Crystal & Case & Theory & Remark & Quadrupole coupling C_Q of ⁷¹Ga [MHz] \\
\hline
amorphous InGaZnO4 of low density (4.75 g/cm³) & Ga atom (bonded to 4 O at 1.82 to 1.89 Å) (the lower in coupling of 2 such), defect-free, quenched sample 5 & HSE06 on r2SCAN geometries & such values missed their lab check; a learned potential made the glass & 15.0 \\